First-principles data

reaction Rh(acac)(cod)* → Rh(CH3C(O)CHC(CH2)O)(cod)* + H* on Rh(111) precovered with 23.5 B per nm², 1.57 nm² cell, acac: acetylacetonate, cod: 1,5-cyclooctadiene | r²SCAN+rVV10//rev-vdW-DF2 (remark: the same calculation in rev-vdW-DF2 missed its lab check on clean surfaces' barriers; the surface itself rearranges; an adsorbed state may be short-lived; the layer has a lower arrangement that the search missed; the search may have missed a lower arrangement of the layer; the slab's lower magnetic state isn't used) | E$_{TS}$ − E$_{IS}$, with the adsorbed reactant as initial state: 1.28 eV
clean Y$_{2}$O$_{3}$(111), bixbyite (D5_3) structure, reaction YCl3(NH3)2* + 3 H* (on O) → Y vacancy holding 3 H + YCl3(NH3)2(g) at a top Y atom (originally bonded to 5 O), lateral cell area of 1.94 nm² | r²SCAN+rVV10 (remark: not checked against measurements; a state may be metastable) | E$_{des}$(etch product): 5.84 eV
amorphous InGaZnO4 with 6.9 OH per nm², band of the Ga-O stretch of OH bonded to Ga (one mode per cell) at the reacting site before the step O-H* + O-SiH2(NEt2)* → (O)2SiH2* + HNEt2 (earlier: SiH2(NEt2)2 binds at O-H and loses NEt2 as HNEt2), 1.2 nm² cell | DFT (PBEsol) (remark: not checked against measurements; one small patch, and a learned potential made the glass) | surface-normal component of the infrared intensity per cell: 13 km/mol
wurtzite AlN (P63mc), Mo on Al's site, charge +2, spin 1/2, about Cs symmetry | r²SCAN on HSE06 geometries | total spin-up minus spin-down population of the Al atoms: 0.07 electrons | total spin-up minus spin-down population of the Mo atoms: 0.75 electrons | total spin-up minus spin-down population of the N atoms: 0.18 electrons
CH$_{2}$CHCH$_{2}$(ads) → CH$_{2}$CCH$_{2}$(ads) + H(ads) on Ni-terminated δ-Ni$_{2}$Si(100) (axes b < a < c), Cl-precovered at 1.9 nm⁻², simulation cell of 1.05 nm² in the surface plane | optB88-vdW//rev-vdW-DF2 (remark: the same calculation in rev-vdW-DF2 missed its lab check on clean surfaces' barriers; the layer rearranges into a higher form than its reference, and a lower one may exist) | reverse activation barrier from the separately adsorbed products: 0.27 eV
corundum (aluminum oxide), Y$_{Al}$-V$_{O}$ associate, charge -1, spin 1/2, about C1 symmetry, nucleus: Al with 5 O at 1.82 to 2.05 Å, 2.7 Å from the atom with the most spin | PBEsol on HSE06 geometries | e²qQ/h of ²⁷Al: -9.92 MHz | local spin population from Voronoi analysis: 0.203 electrons
IrSi (Pnma), cleavage on the (001) plane, MnP-type structure, axes b < a < c, cut between atomic planes 0.79 Å apart, with Si outermost on both sides | r²SCAN+rVV10 on r²SCAN geometries (remark: not checked against measurements; r2SCAN probably overstates the clean faces' magnetism) | relaxed work of separation W$_{sep}$ in the 1×1 surface cell (both surfaces combined): 5.41 J/m² | sum of the unrelaxed surface energies of the two cleavage faces (γ$_{1}$ + γ$_{2}$): 5.85 J/m² | maximum traction under rigid separation (estimated at the r2SCAN peak-traction opening): 37.6 GPa
tetragonal STO (I4/mcm, tetragonal), substitutional vanadium impurity at the Ti site, charge 0, spin 1/2, about C1 symmetry, nucleus: O with 1 V at 1.94 Å, 1 Ti at 1.95 Å and 2 Sr at 2.64 to 2.67 Å, 1.94 Å from the atom with the most spin | DD-PBE0 on HSE06 geometries (remark: some of the distortion may be the host's own) | isotropic part of the ¹⁷O hyperfine tensor: 2.60 MHz | ¹⁷O anisotropic HFCC A$_{aniso}$ (A∥ = A$_{iso}$ + 2A_aniso): -4.45 MHz | e²qQ/h for ¹⁷O: -2.15 MHz | local spin population from Voronoi analysis: 0.022 electrons
amorphous indium-gallium oxide (1:2 In:Ga), H atom (of a hydroxyl; nearest O at 0.987 and 1.59 Å; its O has Ga at 2.00 Å (which has 5 O), Ga at 2.14 Å (6 O), In at 2.32 Å (5 O)) at interstitial H (charge -1; as a hydroxyl; nearest metals Ga at 2.5 Å, Ga at 2.5 Å, Ga at 2.5 Å, Ga at 2.6 Å and In at 2.8 Å) | HSE06 on r²SCAN geometries (remark: such values missed their lab check, which had only other elements; a learned potential made the glass; metals trap two of the electrons, and in HSE06 such forms are almost never as stable as charge +1; includes a lasting rearrangement of the glass) | ²H quadrupole coupling constant C_Q: 0.218 MHz | EFG asymmetry parameter η: 0.03
a single W adatom on V(110) | r²SCAN+rVV10 (remark: this method missed its lab check on barriers; the slab's magnetism may be an artefact) | adatom migration barrier for hopping in the most favourable direction: 0.399 eV
amorphous gallium-zinc oxide (1:2 Ga:Zn), Zn atom (bonded to 4 O; 2.40 Å from the defect) at an O vacancy holding one H (charge +1; as H on metal; the missing O was bonded to 1 Ga and 3 Zn; nearest metals Ga at 1.8 Å, Zn at 2.3 Å, Zn at 2.4 Å, Zn at 2.5 Å and Zn at 3.6 Å) | r2SCAN meta-GGA (remark: not checked against measurements; a learned potential made the glass; without the cell's charged background, about 0.2 eV higher per unit of positive charge; with the core hole its sign may differ) | Zn 1s BE shift (initial state only) vs. mean Zn BE of the defect-free film: 0.21 eV | initial-state Zn 1s core-level shift (CLS) from the same atom's binding energy in the pristine structure: -0.50 eV
6-atom Fe cluster on the bare, p(2×2)-reconstructed Si(100) surface with buckled dimers, most stable configuration found, no reaction with the surface | HSE06+D3(BJ)//r²SCAN+rVV10 (remark: the same calculation in r2SCAN+rVV10 missed its lab check; an atom lies within the surface; the lowest form lies wholly beneath the top layer; the intact adatom is only metastable; another search's cluster is lower in this method; a larger cell may hold a lower, longer shape; the program warned about an electronic state; its magnetic state differs between methods; the flat form isn't level) | energy gain per atom on clustering of isolated adatoms (positive if clustering is favorable): 0.13 eV
gaseous Mg(NH2)(OtBu), name: amido(tert-butoxo)magnesium | G0W0@ωB97X-D3(BJ)//ωB97X-D3(BJ) | binding energy of occupied level 1 counted down from the HOMO, degenerate levels counted once: 9.0 eV
the reaction ScI3* + SiH3* → ScI2* + SiH3I* on Sc/Si-terminated ScSi(010) (axes c < a < b) | RPBE//rev-vdW-DF2 (remark: the barrier may be too low, as DFT didn't follow the whole path; the path's real top is probably higher; only an estimate, as no saddle converged; the top lies below the separated reactants or products) | E$_{act}$ vs. separately adsorbed reactants: 1.34 eV
clean Pt(111) single-crystal surface, ordered monolayer of the phosphonic acid C12H27O3P (R-PO(OH)2 → RPO3H* + ½ H2, R = dodecyl), surface density 3.75 molecules per nm², 1 in each cell | rev-vdW-DF2 (remark: this kind of calculation missed its lab check) | monolayer height, measured from the uncoated surface's highest atom to the molecules' highest atom with H omitted: 13.0 angstrom
amorphous In-Zn oxide (In:Zn = 5:1), O atom (bonded to 4 In at 2.15 to 2.23 Å), defect-free, quenched sample 3 | r2SCAN meta-GGA (remark: such values missed their lab check; a learned potential made the glass) | oxygen-17 quadrupolar coupling C_Q: -2.76 MHz | EFG asymmetry parameter η: 0.27